Simulation summary

Q: What does r2SCAN+rVV10 give for a film of indium(101) on lithium phosphate (110) (lithiophosphate type) (remark: this method failed a lab check: a work of adhesion's change between two substrates)?
A: The work of separation (WoS) is 0.320 J/m2, the metal–substrate work of adhesion Wa (not exceeding 2σ_metal) is 0.322 J/m2 and the contact angle is 112 degrees.

Task: estimate the r2SCAN+rVV10 result for F-43m AlP(110) on C2/c Ta2O5(100).
Answer: work of interfacial separation 0.695 J/m2, shortest distance across the interface 1.74 Å and interfacial dipole shift -0.208 eV

Task: estimate the r2SCAN+rVV10 result for a film of titanium trialuminide (001) on tungsten carbide (10-10).
Answer: work of interfacial separation 4.66 J/m2, shortest distance across the interface 1.96 Å and work function of the film minus that of the substrate -1.17 eV

Task: estimate the r2SCAN+rVV10 with HSE06 band edges result for Fm-3m BaO(100) on F-43m GaAs(100), fit 2.
Answer: Ev(film) - Ev(substrate) -2.19 eV and Ec(film) - Ec(substrate) -0.270 eV

Task: estimate the r2SCAN+rVV10 result for Cd3Rh2Y3 in P-62m.
Answer: r2SCAN+rVV10 work of adhesion Wad with Mg(0001) 1.82 J/m2 and r2SCAN+rVV10 wetting ratio with Mg(0001) 1.284

Task: estimate the r2SCAN+rVV10 result for bilayer V2CS2.
Answer: normal stiffness per unit area 78.6 GPa/nm, interlayer shear stiffness 24.5 GPa/nm and z_min(upper-layer nuclei) − z_max(lower-layer nuclei) 3.13 Å

Q: What does r2SCAN+rVV10 give for single-layer hafnium disulfide contacted by vanadium ditelluride?
A: The unrelaxed work of adhesion is 0.296 J/m2, the interfacial spacing is 3.35 Å, the contact work function is 4.83 eV and the vacuum-level shift ΔE_vac upon sheet adsorption is 0.338 eV.

Q: What does r2SCAN+rVV10 give for a film of aluminum(110) on calcium metaniobate (100) (remark: this method failed a lab check: work of separation)?
A: The work of interfacial separation is 0.363 J/m2.

Q: What does r2SCAN+rVV10 with HSE06 band edges give for YOI on SnSe2?
A: The Ec(top layer) - Ec(bottom layer) is 2.63 eV.

Q: What does r2SCAN+rVV10 give for a film of strontium molybdate (001) on arsenic telluride (001)?
A: The work of interfacial separation is 0.291 J/m2, the shortest distance across the interface is 2.90 Å and the interfacial dipole shift is 0.0832 eV.

Q: What does r2SCAN+rVV10 give for a film of platinum digermanide (010) on gold(100)?
A: The work of interfacial separation is 2.27 J/m2, the shortest distance across the interface is 2.59 Å and the work function of the film minus that of the substrate is -0.425 eV.

Task: estimate the r2SCAN+rVV10 result for a film of ZrRu(110) on Zr3GeO8(101), lattice match 2.
Answer: shortest distance across the interface 2.10 Å and interfacial dipole shift 1.45 eV

Task: estimate the r2SCAN+rVV10 with HSE06 band edges result for a HgCdTe2(001) [zincblende (100)]/lithium hydride (100) junction.
Answer: Ev(film) - Ev(substrate) 1.20 eV and Ec(film) - Ec(substrate) -2.33 eV

Q: What does r2SCAN+rVV10 give for a film of tungsten mononitride (0001) on potassium tetrafluoroaluminate (102) (remark: this method failed a lab check: work of separation)?
A: The work of interfacial separation is 0.501 J/m2.

Q: What does r2SCAN give for Cu4Li (001) in I4/m?
A: The vacuum work function is 3.97 eV.

Task: estimate the r2SCAN+rVV10 with HSE06 band edges result for platinum ditelluride/WTeSe bilayer (remark: this method failed a lab check: barrier for holes).
Answer: Ev(bottom layer) - Ev(top layer) -0.799 eV